Computed values

Crystal	Space group	Case	Method	Remark	Result
GaSn6Te8	R-3	-	r2SCAN+rVV10	-	atomic volume 33.0 A^3/atom
ordered Mg0.5Zn0.5S	Pna21, No. 33	-	r2SCAN+rVV10	-	crystallographic density Dx 3.06 g/cm³; E_compound − E_competing phases 37 meV/atom; crystal binding energy relative to isolated atoms 3.70 eV per atom
ordered Y2Te2.5S0.5	C2/m, No. 12	(1 1 0) surface plane	r2SCAN+rVV10	-	E_surf 0.54 J/m2
Y4ZnTe3 (yttrium zinc telluride)	R-3m, No. 166	-	r2SCAN+rVV10	-	bulk modulus B0 64 GPa
Ni2GeO4 (nickel germanate)	Fd-3m, No. 227	neutral vacant oxygen site, under oxygen-rich conditions	r2SCAN+U	-	E_f 4.36 eV
In2TeO6 (indium tellurate)	P321, No. 150	-	r2SCAN+rVV10	-	enthalpy of formation -1.65 eV per atom
InGa2As3	Cc	Cd on In's site	a hydrogen-like model (on r2SCAN+rVV10's band mass)	a hydrogen-like estimate	acceptor ionization energy 0.02 eV; deepest defect level measured from the nearest band edge 0.02 eV
Ti-Ga-Al compound Ti2Ga2Al	P4/m, No. 83	(2 1 0) surface plane	r2SCAN+rVV10	-	WF 4.40 eV
La4Ir6O19	I23	(100) surface	DFT-r2SCAN	-	E_surf 1.41 J/m2
IrSb (iridium antimonide)	P63/mmc, No. 194	-	r2SCAN+rVV10	-	degree of elongation of the equilibrium particle shape 1.27; flatness of the Wulff polyhedron 1; fraction of the Wulff shape covered by the predominant {hkl} family 33 %; average surface energy of the equilibrium crystal shape 1.38 J/m2; 5 nm particle formation energy -0.013 eV per atom; particle sphericity from the Wulff construction 0.95
Ag2CdSiTe3Se	Cm, No. 8	(0 0 1) surface plane	DFT-r2SCAN	-	E_surf 0.23 J/m2
Pt-In compound PtIn	C2/m, No. 12	-	revTPSS	-	crystallographic density Dx 13.96 g/cm³; density of states at the Fermi level 0.33 per eV per atom
orthorhombic bismuth tungstate	Pca21, No. 29	-	G0W0 from r2SCAN	-	computed Eg (G0W0) 3.66 eV
SnTe2 (tin ditelluride)	P-3m1, No. 164	-	r2SCAN+rVV10	-	G-modulus 10 GPa; Young's modulus E 25 GPa
Ti3SnC2 MAX phase	P63/mmc, No. 194	-	r2SCAN+rVV10	-	atomic volume 13.2 A^3/atom
Zr8N7 (zirconium nitride)	C2/m, No. 12	-	DFT-r2SCAN	-	crystallographic density Dx 7.11 g/cm³; E_compound − E_competing phases 1 meV/atom; crystal binding energy relative to isolated atoms 7.11 eV per atom; density of states at the Fermi level 0.30 per eV per atom